First-principles data

HSEsol+SOC run on Pb1 Se6 Sn5(010) (C2/m), t_film = 19.0 Å (remark: doubtful: the gap is so narrow that the bands may be crossed or inverted) finished: calculated smallest direct gap = 0.074 eV
HISS+SOC run on InSbSnS (R3m), (11-20) surface, 9.5 Å film finished: calculated smallest direct gap = 1.313 eV
HSEsol run on ordered Si₀.₅Ge₀.₅(100) (Pnnm), H-passivated thin film, t = 11.1 Å finished: calculated smallest direct gap = 1.760 eV
DFT-r2SCAN run on As1 Se3 Tl1 (P2₁) finished: calculated smallest direct gap = 1.165 eV
DFT-PBEsol run on Ag1 Cu1 Ge1 Se3(010) (Cc), t_film = 12.1 Å (remark: doubtful: the gap is so narrow that the bands may be crossed or inverted) finished: calculated smallest direct gap = 0.116 eV
DFT-HSE06 run on Be1 F3 Rb1(001) (P2₁2₁2₁), t_film = 6.3 Å finished: calculated smallest direct gap = 8.221 eV
HSE03 run on Br6 Cs2 W1(110) (Fm3̄m), t_film = 11.2 Å (remark: doubtful) finished: calculated smallest direct gap = 0.371 eV
GW (G₀W₀@r²SCAN) run on CdZnTe2 (Pmc21) finished: calculated smallest direct gap = 2.012 eV
HSE12s run on Cs2PtH4 (P42/mnm), (100) surface, 9.1 Å film finished: calculated smallest direct gap = 3.947 eV
DFT-HSE06 run on Li1 O2 Rb1 Zn1(100) (C2/m), t_film = 14.3 Å finished: calculated smallest direct gap = 2.790 eV
DFT-PBEsol run on ordered GaAs₀.₈Sb₀.₂(100) (I4̄m2), t_film = 8.1 Å finished: calculated smallest direct gap = 0.711 eV
DFT-HSE06 run on Ti6In2O (Fm-3m) finished: calculated smallest direct gap = 0.408 eV
HSE12s run on BaCaCdPAs (Cmc21), (110) surface, 12.7 Å film finished: calculated smallest direct gap = 1.337 eV
DFT-r2SCAN run on Be1 S5 Zn4 (R3m) finished: calculated smallest direct gap = 3.051 eV
SCAN+rVV10 run on Cd1 Cl6 Cs1 Tl1 (P312) finished: calculated smallest direct gap = 2.871 eV
DFT-PBEsol run on Cs1 Ga1 Hg2 Se4(001) (I222), t_film = 13.7 Å finished: calculated smallest direct gap = 1.504 eV